When CsFe2O3(OH) [P21] is calculated with DFT (PBE), the energy of formation is -1.15 eV per atom.
When LuAcO2Cl2 [Pmc21] is calculated with r2SCAN meta-GGA, the energy of formation is -3.40 eV per atom.
When Cs4Ti2S7 [C2] is calculated with r²SCAN+rVV10, the energy of formation is -1.52 eV per atom.
We ran r2SCAN meta-GGA on K2PbO2F2 [I4/mmm] and found that its energy of formation is -2.01 eV per atom.
We ran r2SCAN meta-GGA on BaGe2S4 [C2/m] and found that its energy of formation is -0.88 eV per atom.
We ran r²SCAN+rVV10 on CsK2ScV2O8 [P-3m1] and found that its energy of formation is -2.84 eV per atom.
When Ba3In2S5Cl2 [Amm2] is calculated with r²SCAN+rVV10, the energy of formation is -1.92 eV per atom.
When CdP8Te [P2] is calculated with r2SCAN meta-GGA, the energy of formation is -0.09 eV per atom.
When Cu2ZnB2S5 [P1] is calculated with HSEsol, the energy of formation is -0.57 eV per atom.
When Pb(OH)2 [Pna21] is calculated with r²SCAN+rVV10, the energy of formation is -1.09 eV per atom. In experiments on Pb(OH)2 (phase not stated), the formation enthalpy is -515.9 kJ/mol (298 K, precipitated).
When Fr2ZrAs2 [Pn-3m] is calculated with r²SCAN+rVV10, the energy of formation is -0.81 eV per atom.
When SmBeHS2 [P63mc] is calculated with r2SCAN meta-GGA, the energy of formation is -1.37 eV per atom.